Simulation summary

At the DFT-r2SCAN level, (Ca, Hf) co-doped layered hexagonal AlN with 8.33% Ca and 8.33% Hf on the cation sites, layers held flat (epitaxially strained to the (0001) plane of the wurtzite phase at +3% biaxial strain, single Al40Ca4Hf4N48 SQS) (remark: the same calculation in HSE06 missed its lab check) shows a calculated band gap Eg (counting any defect levels) of 2.27 eV.

At the DFT-r2SCAN level, an Os-on-Al substitution (Os_Al) in purple plague (Fm-3m, no. 225) (rich limits from the elemental reference phases or the onset of spontaneous vacancy formation, neglecting secondary compound phases) (remark: not checked against measurements) shows a solution energy of Os under Au-rich conditions, relative to bulk Os of 2.34 eV and a solution energy of Os under Al-rich conditions, relative to bulk Os of 3.07 eV.

According to optB88-vdW on rev-vdW-DF2 geometries, an ordered monolayer of the phosphonic acid C2H7O3P (R-PO(OH)2 → RPO3H* + ½ H2, R = ethyl) on clean Ta(110) (3.72 molecules per square nanometre, with 2 in the computational cell) (remark: not checked against measurements) has a grafting energy per molecule from the vapour onto the ungrafted surface (favourable when negative) of -3.28 eV.

According to r2SCAN+rVV10, the band of the bend of OH bonded to Hf and Si (one mode per cell) at the reacting site after the step O-HfCl3* + iPrOH → O-HfCl2(OiPr)* + HCl (earlier: HfCl4 binds at O-H and loses Cl as HCl) on alpha-cristobalite SiO2 (101) surface carrying 4.9 × 10¹⁴ single silanols/cm² (computational cell 1.6 nm² in area) (remark: such values missed their lab check in r2SCAN+rVV10; the product may have lower forms) has a wave number (harmonic) of 1101 cm^-1.

According to DFT (LDA), perovskite SrZrO3 with 6 Sn for Zr in 8 formula units (one quasi-random cell, stress-free, space group P21/m) (remark: not checked against measurements) has a calculated band gap Eg of 2.86 eV.

At the DD-RSH-CAM level, a Mo-on-Ta substitution (Mo_Ta) in Aurivillius-phase strontium bismuth tantalate (Cmc21, no. 36) shows a nearest-neighbour Mo–O distance, charge state +1 of 1.74 angstrom, an off-center distance of the Mo dopant, charge state +1 of 0.06 angstrom, a nearest-neighbour Mo–O distance, charge state 0 of 1.73 angstrom, an off-center distance of the Mo dopant, charge state 0 of 0.03 angstrom, a nearest-neighbour Mo–O distance, charge state -1 of 1.90 angstrom and an off-center distance of the Mo dopant, charge state -1 of 0.02 angstrom.

At the r2SCAN+rVV10 level, the reaction 1/2 O2(g) → O(surface) on O/Pd(111) with 15.3 O atoms nm⁻² adsorbed on the originally clean surface (periodic surface cell, 0.79 nm² in area) (remark: this method missed its lab check; a rebuilt layer, which a real surface needn't reach; its electronic state is in doubt; r2SCAN+rVV10's magnetism here may be an artefact) shows a ΔEr averaged over coverage from 0 to this value of -0.93 eV and a mean ΔE_rxn from 11.5 nm⁻² up to this coverage of -0.77 eV.

According to r2SCAN on r2SCAN+rVV10 geometries, one Kr atom in organosilica glass (SiCOH) with equimolar CH3 and Si (model composition Si22C22O33H66) (lowest-energy site in one cell, centered 2.84 Å from the nearest atom of the pristine glass, shortest contact Kr–H 2.95 Å) (remark: not checked against measurements; the glass is a bond-switching model) has a solution energy E_sol (gas-phase reference, negative = bound) of -0.04 eV.